First-principles data

Compound, Symmetry, Functional, Magnetic moment per atom [μB/atom]
Co4Mn2BaAs4, No. 139, r²SCAN, 0.00
Nb2IrBa2TlO9, No. 166, r²SCAN, 0.00
ZnCu4Ni, No. 174, r²SCAN, 0.00
TlRb3F4, No. 221, r²SCAN, 0.00
H2SiCO, No. 62, r2SCAN+rVV10, 0.00
Ga3Rh10Ti7, No. 123, r²SCAN, 0.00
ordered CdSe0.25S0.75, No. 221, r2SCAN+rVV10, 0.00
PdIn7V7O32S, No. 1, r2SCANh, 0.00
HfRbON, No. 160, r2SCAN+rVV10, 0.00
HfCs2Te3, No. 63, r²SCAN, 0.00
Ru4LaCsAs4, No. 123, r²SCAN, 0.00
NiSbAsO4, Pbam, r2SCAN+U, 0.00
Th3Sr2CSb3, No. 193, r²SCAN, 0.00
K40BiCu7O16Se8, Imm2, HSEsol, 0.00
VAg6Al2, I4/mmm, r²SCAN, 0.00
ZrBaN2, No. 33, r²SCAN, 0.00